Simulation summary

| Compound | Symmetry | System | Theory | Remark | Result |
|---|---|---|---|---|---|
| Hf5NbN6 | P-6m2 | O substituting for N (site 3 of 3), 1 in 24 | MACE-MPA-0 (machine-learned potential) | - | substitutional energy -1.0 eV |
| CsHg2InSe4 | I222 | (001) surface, 13.8 Å film | r2SCAN meta-GGA | - | E_vac − E_VBM 5.9 eV |
| SrHN | Cmcm | (001) surface, 16.3 Å film | DFT (PBEsol) | - | CBM depth below vacuum 1.4 eV |
| tetragonal LaIr2SnSb | P4/nmm, tetragonal | (100) surface, 6.6 Å slab | r²SCAN+SOC | doubtful: the cell's symmetry or starting geometry may have kept it from a lower structure | E_surf 1.2 J m⁻² |
| tetragonal Co8Al3B | P422, tetragonal | - | OFR2 | doubtful: it includes the strain energy of another functional's geometry | ΔE_mix vs. I4/mcm Co2B and I4/mcm Co2Al 43.97 meV per atom |
| SrWO4 | - | (010) film, about 12 Å thick (on the ordered crystal's own axes), with S for the outermost O | DFT (PBEsol) | - | ⟨dNN⟩ 1.972 Å; out-of-plane distance between the outermost atoms 11.92 Å; nearest-neighbour separation between a substitutional atom and the host film 2.176 Å |
| monoclinic MgGeN2 | P2_1/c, monoclinic | - | r²SCAN-L | - | electron band mass 0.27 m₀ |
| tetragonal Al2SSe2 | I4_1md, tetragonal | Sb on the S site (Sb_S), 1/6 substitution | DFT (PBEsol) | - | substitutional energy 2.5 eV |
| monoclinic La6PtZn5 | C2/m, monoclinic | neutral Pt-on-Zn antisite defect (Pt_Zn) (next to 8 La), supercell of 36 atoms | SOGGA11 | - | N(E) within ~0.4 eV of EF 0.819 states/eV per atom |
| Ni5AsTe2 | I4/mmm | - | HSE06+D3(BJ) | - | N(E) within ~0.2 eV of EF 0.393 states/eV per atom |
| trigonal Fe8CoNi | P3m1, trigonal | - | MACE-MPA-0 (machine-learned potential) | - | incompressibility 63 GPa |
| cubic Zr4AsN3 | Pm-3m, cubic | - | r2SCAN meta-GGA | - | ρ 6.981 g cm⁻³; ⟨dNN⟩ 2.429 Å; lattice constant a 4.858 Å; mean separation ⟨d⟩ between nitrogen and its 6 closest neighbors 2.429 Å; mean separation ⟨d⟩ between arsenic and its 6 closest neighbors 2.429 Å |